First-principles data

We ran HSE06-D3(BJ)//r2SCAN+rVV10 on the etch step CH3F(g) → CH3 (on 1 O) + F (on 1 Al) (CH3F breaking its C-F bond) on clean α-Al2O3(1-102) surface (1.22 nm² cell) (remark: not checked against measurements) and found that its activation barrier (from the adsorbed state) is 1.87 eV, its transition-state energy (relative to the separated reactants) is 1.07 eV and its reverse barrier is 2.66 eV.

We ran r2SCAN+rVV10 on the reaction Si-O + NH3 → Si-NH2 + H-O of one molecule with one Si-O bond in a-Y2Si2O7 (at the bond with the lowest transition state found) (remark: barely checked against measurements; a learned potential made the glass; probably about 0.2 eV too low, to judge by coupled cluster on molecules; the search is unsure in glasses with a metal; the attacked bond doesn't fully break; includes the molecule's move from another atom, where it may react more easily) and found that its activation barrier (from the molecule's lowest state beside the bond) is 1.17 eV.